{"compound": "rock-salt indium mononitride(110)", "space_group": "Fm3̄m, cubic", "system": "8.2 Å film", "method": "LDA", "remark": "doubtful: it includes the strain energy of another functional's geometry", "surface energy σ [J/m^2]": 1.85}
{"compound": "PdNiSn2", "space_group": "Pmn21", "system": "(100) surface, 5.8 Å film", "method": "PBE", "N(E) within ~0.2 eV of EF [states/eV per atom]": 0.572}
{"compound": "cobalt monoaluminide", "space_group": "R3̄m, rhombohedral", "method": "PBEsol", "lattice constant a [Å]": 2.684, "unit cell dimension c [Å]": 11.57, "ρ_calc [g/cm^3]": 5.932, "nearest-neighbor distance averaged over all atoms [Å]": 2.473, "shortest nearest-neighbor distance [Å]": 2.473, "experiment": "CoAl (Pm-3m): density = 6.04 g/cm³"}
{"compound": "Na₂CoSnO₄", "space_group": "C2/m, monoclinic", "system": "V_O (q = 0) (next to 2 Co, 3 Na and 1 Sn), 32-atom cell", "method": "PBE", "calculated widest gap in the density of states around EF [eV]": 0.405, "calculated energy gap between occupied and unoccupied states [eV]": 0.405}
{"compound": "CdHgZnSe₃", "space_group": "Imm2, orthorhombic", "method": "PBEsol", "lattice constant a [Å]": 4.188, "lattice parameter b [Å]": 4.193, "unit cell dimension c [Å]": 18.04}
{"compound": "HfSnS₃Se", "space_group": "P3m1, trigonal", "method": "r²SCAN0", "calculated widest gap in the density of states around EF [eV]": 2.203, "calculated energy gap between occupied and unoccupied states [eV]": 2.203}
{"compound": "In₄GaAs₅(100)", "space_group": "Imm2, orthorhombic", "system": "8.6 Å film", "method": "r2SCAN", "surface energy σ [J/m^2]": 0.58}
{"compound": "silver indium ditelluride", "space_group": "R3m, rhombohedral", "system": "V_In (q = 0), 28-atom cell, from the pure elements", "method": "r2SCAN", "remark": "doubtful: it includes the strain energy of another functional's geometry", "defect formation energy [eV]": 1.87}
{"compound": "Hf2Ta2NbC5", "space_group": "Cm", "system": "Sc substituting for Ta (site 2 of 2), 1 in 6", "method": "r2SCAN", "substitutional energy [eV]": -0.76}
{"compound": "WMo₂(010)", "space_group": "Fmmm, orthorhombic", "system": "6.7 Å film", "method": "r2SCAN", "N(E) within ~0.2 eV of EF [states/eV per atom]": 0.842}
{"compound": "SnSi₃(112̄0)", "space_group": "R3m, rhombohedral", "system": "8.1 Å film, hydrogen-capped", "method": "r2SCAN", "calculated band gap Eg [eV]": 1.39}
{"compound": "BiSbTe₃", "system": "sheet", "method": "PBEsol", "E_vac − E_VBM [eV]": 5.14}